DFT results

amorphous In-Zn oxide (In:Zn = 1:5), defect-free; r²SCAN (remark: such values missed their lab check; a learned potential made the glass); maximum mean magnitude of the ⁶⁷Zn nuclear quadrupole coupling constant C_Q over 6 quenched samples 20.7 MHz; 1σ quench-to-quench scatter of the mean absolute C_Q of ⁶⁷Zn (6 quenched samples) 0.7 MHz
amorphous indium gallium zinc oxide with an atomic ratio of In:Ga:Zn = 2:1:3, 36 Zn atoms, sample 4, generated by quenching, no defect introduced; r²SCAN (remark: such values missed their lab check; a learned potential made the glass); average absolute nuclear quadrupole coupling constant C_Q of ⁶⁷Zn across all sites 18.9 MHz; ⟨abs(C_Q)⟩ of ⁶⁷Zn over the 28 sites with 4 Zn–O bonds each 19.2 MHz; ⟨abs(C_Q)⟩ of ⁶⁷Zn over the 8 sites with 5 Zn–O bonds each 18.0 MHz
amorphous In-Zn mixed oxide with a molar In-to-Zn ratio of 2:1, 24 Zn atoms, sample 3, generated by quenching, no defect introduced; r²SCAN (remark: such values missed their lab check; a learned potential made the glass); average absolute nuclear quadrupole coupling constant C_Q of ⁶⁷Zn across all sites 23.0 MHz; ⟨abs(C_Q)⟩ of ⁶⁷Zn over the 19 sites with 4 Zn–O bonds each 23.1 MHz; ⟨abs(C_Q)⟩ of ⁶⁷Zn over the 4 sites with 5 Zn–O bonds each 15.2 MHz